{"compound": "NbTaSi2C4", "space_group": "P3m1", "system": "-1.6% uniaxial strain along [11-20]", "method": "PET-OMAD-S (machine-learned potential)", "remark": "without LO-TO splitting", "highest zone-center phonon [cm-1]": 726}
{"compound": "BaMgZnAl", "space_group": "F-43m", "system": "at 1.5 GPa", "method": "WC", "remark": "without LO-TO splitting", "highest zone-center phonon [cm-1]": 214}
{"compound": "barium hafnium zirconium oxide Ba2HfZrO6", "space_group": "#225", "system": "-2% biaxial strain in the (001) plane", "method": "MACE-MPA-0+D3(BJ) (machine-learned potential)", "remark": "without LO-TO splitting", "highest zone-center phonon [cm-1]": 828}
{"compound": "TiV2SiC4", "space_group": "#156", "method": "DFT-r2SCAN", "remark": "without LO-TO splitting", "highest zone-center phonon [cm-1]": 748}
{"compound": "silver aluminum telluride AgAlTe2", "space_group": "#31", "method": "PET-OMat-S (machine-learned potential)", "remark": "without LO-TO splitting", "highest zone-center phonon [cm-1]": 336}
{"compound": "Zr2TiS3Se3", "space_group": "#156", "system": "on the lattice of HfZr2S3Se3", "method": "MACE-MPA-0+D3(BJ) (machine-learned potential)", "remark": "without LO-TO splitting", "highest zone-center phonon [cm-1]": 305}
{"compound": "lanthanum iron cobalt phosphide LaFeCoP2", "space_group": "#119", "method": "DFT-PBEsol", "remark": "without LO-TO splitting", "highest zone-center phonon [cm-1]": 419}
{"compound": "lanthanum tin selenide La4SnSe3", "space_group": "#139", "system": "+0.8% uniaxial strain along [100]", "method": "DFT-PBEsol", "remark": "without LO-TO splitting", "highest zone-center phonon [cm-1]": 179}
{"compound": "SnSi3CGe3", "space_group": "#160", "method": "GFN1-xTB (tight binding)", "remark": "without LO-TO splitting", "highest zone-center phonon [cm-1]": 762}
{"compound": "WMo5", "space_group": "Cmmm", "method": "DFT-PBEsol", "remark": "without LO-TO splitting", "highest zone-center phonon [cm-1]": 265}
{"compound": "CdZn3O4", "space_group": "R3m", "method": "PET-MAD-S 1.6 (machine-learned potential)", "remark": "without LO-TO splitting", "highest zone-center phonon [cm-1]": 589}
{"compound": "In4NAs3", "space_group": "#38", "system": "-2.25% biaxial strain in the (001) plane", "method": "MACE-MPA-0 (machine-learned potential)", "remark": "without LO-TO splitting", "highest zone-center phonon [cm-1]": 414}
{"compound": "Nb-V-W compound NbVW", "space_group": "#164", "method": "DFT-HSE06", "remark": "without LO-TO splitting", "highest zone-center phonon [cm-1]": 279}
{"compound": "V-Mo compound V5Mo2", "space_group": "#139", "method": "DFT-PBEsol", "remark": "without LO-TO splitting", "highest zone-center phonon [cm-1]": 294}
{"compound": "Pb2NH", "space_group": "P-3m1", "method": "DFT-r2SCAN", "remark": "without LO-TO splitting", "highest zone-center phonon [cm-1]": 523}
{"compound": "Ta2O5", "space_group": "Cmmm", "system": "at 4.5 GPa", "method": "DFT-PBEsol", "remark": "without LO-TO splitting", "highest zone-center phonon [cm-1]": 887}
{"compound": "La4Au3Zn", "space_group": "P4/mmm", "system": "at 8 GPa", "method": "DFT-HSE06", "remark": "without LO-TO splitting", "highest zone-center phonon [cm-1]": 143}
{"compound": "molybdenum phosphide MoP2", "space_group": "#36", "system": "+2% biaxial strain in the (100) plane", "method": "DFT (LDA)", "remark": "without LO-TO splitting", "highest zone-center phonon [cm-1]": 509}
{"compound": "Zr3Bi2", "space_group": "R-3m", "method": "PET-OMat-S (machine-learned potential)", "remark": "without LO-TO splitting", "highest zone-center phonon [cm-1]": 204}
{"compound": "Ge4Sn", "space_group": "R3m", "method": "MACE-MPA-0 (machine-learned potential)", "remark": "without LO-TO splitting", "highest zone-center phonon [cm-1]": 252}
{"compound": "LN-type TiZnO3", "method": "r²SCAN+D3(BJ)-ATM", "remark": "without LO-TO splitting", "highest zone-center phonon [cm-1]": 788}
{"compound": "rubidium gold arsenide Rb2AuAs", "space_group": "#63", "method": "DFT (LDA)", "remark": "without LO-TO splitting", "highest zone-center phonon [cm-1]": 224}
{"compound": "scandium tin nitride Sc2SnN", "space_group": "#71", "method": "DFT-HSE06", "remark": "without LO-TO splitting", "highest zone-center phonon [cm-1]": 504}
{"compound": "OsO4", "space_group": "I-42m", "system": "at 6 GPa", "method": "DFT (LDA)", "remark": "without LO-TO splitting", "highest zone-center phonon [cm-1]": 1027}